Calculations on a P-for-O substitution (site 1 of 6) in CoI₂O₆ (P2₁) (1 of 24 replaced) with r²SCAN (remark: doubtful) yield a substitutional energy of 4.20 eV.

Calculations on Ca substituting for Ag (site 2 of 2) in 4H-Ag (P63/mmc) (1 in 36) with BLYP (remark: doubtful) yield an electronic density of states near the Fermi level (within about 0.4 eV) of 0.265 states/eV per atom.

With r2SCAN+rVV10, we obtain for ordered Zr₀.₅Ti₀.₅TaSi₄ (Pmm2) an electronic density of states near the Fermi level (within about 0.4 eV) of 0.373 states/eV per atom.

Calculations on ZrNbSn₂Se₈ (Pm) with r2SCAN+D3(BJ) yield an electronic density of states near the Fermi level (within about 0.4 eV) of 0.245 states/eV per atom.

Calculations on the (1 1 0) ordered SrMg₀.₅Zn₀.₅ surface (P4/mmm) (d_slab = 11.0 Å) with PET-OMat-S (machine-learned potential) yield a surface energy per unit area of 0.42 J m-2.

With rev-vdW-DF2, we obtain for SnPt₂Se₆ (P-31m) a bulk modulus B_0 of 31 GPa.

Calculations on the (0 1 0) TaNbMoP₃ surface (Amm2) (d_slab = 9.8 Å) with PBEsol (remark: doubtful: the cells may differ in a second way, such as a distortion that only some of them made, so their differences needn't come from the stated change) yield an electronic density of states near the Fermi level (within about 0.2 eV) of 0.569 states/eV per atom.

With PET-OMat-S (machine-learned potential), we obtain for ZrMnPt₂ (I4/mmm) an atomic volume of 16.3 Å³ per atom.

With r2SCAN+D3(BJ), we obtain for a 2D slab of HfZr₂S₃Se₃ (Cm) (1 ML) (remark: doubtful) an electron affinity χ of 5.05 eV.

With OFR2, we obtain for neutral antisite Ag on the Mg sublattice in MgAg₂Cu (I-4m2) (36 atoms per supercell) an electronic density of states near the Fermi level (within about 0.4 eV) of 0.292 states/eV per atom.

Calculations on a (110) surface slab of Zr₂TiCu (~11 Å thick, outermost Cu replaced by Mn) with PBEsol yield a vacuum work function of 3.81 eV.

With r²SCAN, we obtain for the (100) surface of LaNi2Si2 (P4/nmm) (8.1 Å film) an average distance from each atom to its closest neighbor of 2.437 angstrom, a height difference between the highest and lowest nuclei in the film of 6.173 angstrom and a min. internuclear distance of 2.249 angstrom.